First-principles data

a Ga dangling bond (backed by three N) after O addition, near the interface of Si3N4 on the polar faces of GaN (at a depth of 0.6 Å in GaN, measured from interface 1 between its Ga face (0001) and Si3N4) was studied in DFT-HSE06 (remark: one site in one model; shallow levels aren't counted; a lower structure may be missing; the passivant also bonds to other atoms; the defect moves or rebonds away from this site), where its equilibrium trap charge state with the Fermi level at Ev of GaN equals 1 e and its charge state with the lowest formation energy for EF at the CBM of GaN equals -1 e.
Within DFT-HSE06, a Ga dangling bond (backed by three N) after O addition, near the interface of SiO2 on the polar faces of GaN (at a depth of 0.7 Å in GaN, measured from interface 1 between its Ga face (0001) and SiO2) (remark: one site in one model; shallow levels aren't counted; a lower structure may be missing; the passivant also bonds to other atoms) is found to have an equilibrium trap charge state with the Fermi level at Ev of GaN of 1 e and a charge state with the lowest formation energy for EF at the CBM of GaN of -1 e.